Computed values

Calculations on Ba3YInSb4 in No. 2 with r²SCAN yield a density of 5.27 g/cm³, an energy above competing phases of 115 meV/atom and a cohesive energy of 3.61 eV/atom.
Calculations on Ga2MoO5 in P-1 with r²SCAN yield a density of 5.80 g/cm³, an energy above competing phases of 105 meV/atom and a cohesive energy of 5.18 eV/atom.
Calculations on MnPt$_2$AsF$_3$ in P4/nmm, no. 129 with r2SCAN+rVV10 yield a density of 7.76 g/cm³, an energy above competing phases of 321 meV/atom, a cohesive energy of 4.51 eV/atom and a states at Fermi level of 0.24 per eV per atom.
With r²SCAN, we obtain for HfCoNi$_4$ intermetallic in F$\bar{4}$3m, no. 216 a density of 10.70 g/cm³, an energy above competing phases of 51 meV/atom, a cohesive energy of 5.24 eV/atom and a states at Fermi level of 0.60 per eV per atom.
Calculations on the tantalum nitride Ta$_3$N$_4$ in Cmmm, no. 65 with r²SCAN yield a density of 12.39 g/cm³, an energy above competing phases of 150 meV/atom, a cohesive energy of 7.31 eV/atom and a states at Fermi level of 0.30 per eV per atom.
With r²SCAN, we obtain for Ti$_2$V$_{11}$Al$_3$ intermetallic in Pm$\bar{3}$m, no. 221 a density of 5.19 g/cm³, an energy above competing phases of -14 meV/atom and a cohesive energy of 4.70 eV/atom.
Calculations on Co9MnSi2Tm5Zr in P3m1 with r²SCAN yield a density of 9.88 g/cm³, an energy above competing phases of 64 meV/atom and a states at Fermi level of 0.45 per eV per atom.
Calculations on the hafnium silver boride Hf$_2$Ag$_3$B$_3$ in Cmcm, no. 63 with r²SCAN yield a density of 11.10 g/cm³, an energy above competing phases of 34 meV/atom, a cohesive energy of 5.57 eV/atom and a states at Fermi level of 0.22 per eV per atom.
With r²SCAN, we obtain for the barium cobalt iron nitride Ba$_4$CoFeN$_4$ in P2$_1$/m, no. 11 a density of 5.38 g/cm³, an energy above competing phases of 16 meV/atom and a cohesive energy of 4.34 eV/atom.
Calculations on the rhodium zinc antimonide RhZn$_3$Sb$_3$ in Pm, no. 6 (spin-restricted) with r2SCAN+rVV10 yield a density of 7.54 g/cm³, a cohesive energy of 2.90 eV/atom and a states at Fermi level of 0.328 per eV per atom.
Calculations on MgZn$_2$Sb$_2$As$_4$ in C2/m, no. 12 with r2SCAN+rVV10 yield a density of 5.78 g/cm³, a cohesive energy of 2.71 eV/atom and a states at Fermi level of 0.006 per eV per atom.
With r2SCAN+U, we obtain for Ti$_3$SiO$_6$ in Pbcm, no. 57 a density of 4.13 g/cm³.
With r2SCAN+U, we obtain for the vanadium technetium oxide VTc$_2$O$_6$ in P4$_2$/mnm, no. 136 a density of 5.95 g/cm³ and an energy above competing phases of -7 meV/atom.
With r2SCAN+rVV10, we obtain for Mn2Sc2Se5 in P-1 a density of 4.96 g/cm³, an energy above competing phases of 33 meV/atom and a cohesive energy of 4.69 eV/atom.
Calculations on Co$_3$Zn intermetallic in Fm$\bar{3}$m, no. 225 with r²SCAN yield a density of 8.87 g/cm³, an energy above competing phases of 62 meV/atom, a cohesive energy of 3.88 eV/atom and a states at Fermi level of 0.48 per eV per atom.
Calculations on the barium copper oxide BaCu$_2$O$_3$ in I4$_1$/amd, no. 141 with r²SCAN yield a density of 6.02 g/cm³, an energy above competing phases of 40 meV/atom and a cohesive energy of 4.52 eV/atom.